Calculations on ZnCu2SiSe2S2 (space group C2, #5) with r²SCAN yield an electronic part of the relative permittivity (εel) of 7.48.

With r²SCAN, we obtain for LaIrIn2 (space group Pbcm) a shear modulus of 30 GPa and a Young's modulus of 80 GPa.